Within DFT-PBEsol, MoWGe$_{4}$ (space group P4/mmm, No. 123) is found to have a formation enthalpy of -0.14 eV/atom.
Ga$_{3}$Al$_{5}$Sb$_{4}$As$_{4}$ (space group Cm, No. 8) was studied in DFT-PBEsol, where its formation enthalpy equals -0.07 eV/atom.
NbCu2 (space group P63/mmc) was studied in PET-MAD-S 1.6 (machine-learned potential), where its formation enthalpy equals 0.04 eV/atom.
Within DFT-PBEsol, Cd$_{4}$ZnSeS$_{4}$ (space group P1, No. 1) is found to have a formation enthalpy of -0.64 eV/atom.
Within MACE-MPA-0 (machine-learned potential), RuCoP$_{2}$ (space group P2$_{1}$/m, No. 11) is found to have a formation enthalpy of -0.54 eV/atom.
Within rMS-RPBEl, Ga$_{4}$InAlSeS$_{5}$ (space group Cm, No. 8) (remark: doubtful: it includes the strain energy of another functional's geometry) is found to have a formation enthalpy of -0.58 eV/atom.
Within DFT (r2SCAN), La5TlS4 (space group I4/m) is found to have a formation enthalpy of -2.03 eV/atom.
In$_{2}$AuPd$_{8}$ (space group C2/m, No. 12) was studied in PET-MAD-S 1.6 (machine-learned potential), where its formation enthalpy equals -0.35 eV/atom.
Within rev-vdW-DF2, Sn$_{4}$Rh$_{6}$La (space group P$\bar{6}$m2, No. 187) (remark: doubtful: it includes the strain energy of another functional's geometry) is found to have a formation enthalpy of -0.36 eV/atom.
BeK$_{2}$Rb$_{2}$As$_{2}$ (space group R$\bar{3}$m, No. 166) was studied in PET-OMAD-S (machine-learned potential), where its formation enthalpy equals -0.37 eV/atom.
IrRh2Co5 (space group C2221) was studied in DFT-PBEsol, where its formation enthalpy equals 0.06 eV/atom.
Within DFT (LDA), K$_{2}$RbCl$_{3}$ (space group Immm, No. 71) (remark: doubtful: it includes the strain energy of another functional's geometry) is found to have a formation enthalpy of -2.10 eV/atom.
In$_{6}$Te$_{3}$SeS$_{4}$ (space group P1, No. 1) was studied in DFT-PBEsol, where its formation enthalpy equals -0.41 eV/atom.
CuNi$_{3}$Co$_{3}$ (space group R3m, No. 160) was studied in SevenNet-0 (machine-learned potential), where its formation enthalpy equals 0.04 eV/atom.
Within GAM, HgGeSb$_{2}$ (space group I$\bar{4}$2d, No. 122) is found to have a formation enthalpy of 0.12 eV/atom.
Within DFT (LDA), In$_{3}$Al$_{2}$Cu$_{3}$Ni$_{2}$ (space group Cm, No. 8) (remark: doubtful: it includes the strain energy of another functional's geometry) is found to have a formation enthalpy of -0.20 eV/atom.
MgBaS$_{2}$ (space group Pnma, No. 62) was studied in r2SCAN+SOC (remark: doubtful: it includes the strain energy of another functional's geometry), where its formation enthalpy equals -2.06 eV/atom.
Sn$_{8}$NiCo$_{3}$Pd$_{2}$ (space group P1, No. 1) was studied in MACE-MPA-0 (machine-learned potential), where its formation enthalpy equals -0.24 eV/atom.
Within DFT-PBEsol, HgSbTeI (space group Cm, No. 8) is found to have a formation enthalpy of -0.25 eV/atom.
HfGaAlMgO$_{6}$ (space group R3, No. 146) was studied in DFT-PBEsol, where its formation enthalpy equals -2.85 eV/atom.
Nb$_{2}$AgCuCs$_{4}$S$_{8}$ (space group F222, No. 22) was studied in PET-OMat-S (machine-learned potential), where its formation enthalpy equals -1.09 eV/atom.
A sheet of Th2S2SeH2 (space group R-3m) (1 layer) was studied in PET-OMat-S+D3(BJ) (machine-learned potential), where its formation enthalpy equals -1.48 eV/atom.
V2Nb2C3Si (space group P3m1) was studied in hybrid DFT (HSE06) (remark: doubtful: it includes the strain energy of another functional's geometry), where its formation enthalpy equals -0.60 eV/atom.
Within HSE06+D3(BJ), NbSeTe (space group R3m) (remark: doubtful: it includes the strain energy of another functional's geometry) is found to have a formation enthalpy of -0.72 eV/atom.
Within DFT-PBEsol, Ge$_{9}$C (space group Imm2, No. 44) is found to have a formation enthalpy of 0.21 eV/atom.
Within rev-vdW-DF2, Zr2IrP (space group P21/m) (remark: doubtful: it includes the strain energy of another functional's geometry) is found to have a formation enthalpy of -1.11 eV/atom.
When TiSi (orthorhombic, Pnma) is measured, the formation enthalpy is -39.2 kcal/mol. TiSi (space group Cmcm) was studied in PET-OMat-S (machine-learned potential), where its formation enthalpy equals -0.77 eV/atom.
Ti5RhPd4 (space group P4/mmm) was studied in DFT (r2SCAN), where its formation enthalpy equals -0.58 eV/atom.
Within vdW-DF3-opt1, IrMo$_{3}$Ta$_{4}$ (space group Pmmm, No. 47) (remark: doubtful: it includes the strain energy of another functional's geometry) is found to have a formation enthalpy of -0.32 eV/atom.
Ga$_{4}$BP$_{4}$Sb (space group R3m, No. 160) was studied in r2SCAN+D4, where its formation enthalpy equals -0.18 eV/atom.
Within DFT (r2SCAN), Zn2Hg3SeTe4 (space group C2) is found to have a formation enthalpy of -0.36 eV/atom.
Bi$_{2}$Au$_{6}$In$_{3}$Sb (space group Cm, No. 8) was studied in SevenNet-l3i5 (machine-learned potential), where its formation enthalpy equals -0.11 eV/atom.